First-principles data

rock-salt silver chloride (Fm3̄m), (0 0 1)-oriented surface, 11.2 Å thick film / PBE0@PBE / electron affinity: 3.83 eV [experimental value: AgCl (Fm-3m): electron affinity 3 eV]
Ga₃AlIn₂N₆ (P31m), (101̄0)-oriented surface, 4.9 Å thick film / PBE+D3(BJ) / electron affinity: 4.37 eV
GeSiO₄ (Cmmm), (0 1 0)-oriented surface, 9.2 Å thick film / r²SCAN+D3(BJ) / electron affinity: 5.01 eV
r-boron nitride (R3m), freestanding sheet, layer count 5 / DFT-PBEsol (remark: doubtful) / electron affinity: 1.58 eV [experimental value: BN (cubic, F-43m): electron affinity -0.3 eV]
Ga₂AsSb, (112̄0) thin film, film thickness ~8 Å, {110}-oriented with respect to the parent cubic axes / DFT-PBEsol / electron affinity: 3.99 eV
GeSi2N4 (P21/m), (010) surface, 7.4 Å film / DFT (LDA) / electron affinity: 5.16 eV
KLuF₄ (potassium lutetium tetrafluoride) (R3̄m), (112̄0)-oriented surface, 5.8 Å thick film / HSE06@PBE / electron affinity: 1.74 eV
CdCl2-type cobalt(II) chloride, freestanding sheet, layer count 2 / WC / electron affinity: 6.01 eV
CuPt-type InAlP₂, (112̄0)-oriented surface, 10.1 Å thick film / DFT-r2SCAN / electron affinity: 4.27 eV
HfZrS₄ (P2/m), freestanding sheet, 1-layer-thick film / DFT (LDA) / electron affinity: 5.55 eV
GeBiSbTe4, sheet / LAK / electron affinity: 4.17 eV
HfZrO₄ (HZO) (I4₁/a), (1 1 0)-oriented surface, 3.6 Å thick film / RPBE / electron affinity: 2.14 eV
GeTi₂O₆ (C2), (0 0 1)-oriented surface, 5.9 Å thick film / DFT-PBEsol / electron affinity: 3.58 eV
Al2CS (R3m), (11-20) surface, 6.9 Å film / HSE06@PBE / electron affinity: 3.44 eV
Mg₅ZnO₆ (C2/m), (1 0 0)-oriented surface, 6.4 Å thick film / DFT-PBE / electron affinity: 2.15 eV
WSSe (Pm), freestanding sheet, layer count 3 / PBE+D3(BJ) (remark: doubtful) / electron affinity: 3.33 eV
Mg₂SnSiN₄ (I4̄), (1 0 0)-oriented surface, 4.7 Å thick film / optB88-vdW / electron affinity: 3.58 eV
CdI2-type hafnium disulfide, freestanding sheet, layer count 3 / DFT-PBEsol / electron affinity: 5.31 eV
AuHO₂ (Pmn2₁), freestanding sheet, 1-layer-thick film / HSE06@PBE (remark: doubtful) / electron affinity: 4.69 eV
silicon-I, (1 1 1)-oriented surface, slab thickness 9.5 Å, H-passivated / DFT (LDA) / electron affinity: 3.92 eV
HfO₂ (hafnia), (001) thin film, roughly 8 angstroms thick / HSE06@PBE / electron affinity: 1.71 eV
sinoite (disilicon dinitride oxide), (0 1 0)-oriented surface, 11.0 Å thick film / DFT-PBE / electron affinity: 3.03 eV
HfZrSe₄ (C2/m), freestanding sheet, layer count 3 / PBE0@PBE (remark: doubtful: the step to a band edge, which was taken from another method's bands, may not hold here) / electron affinity: 4.55 eV
1T-HfSe2 (P-3m1), sheet, 1 layer / revPBE / electron affinity: 4.92 eV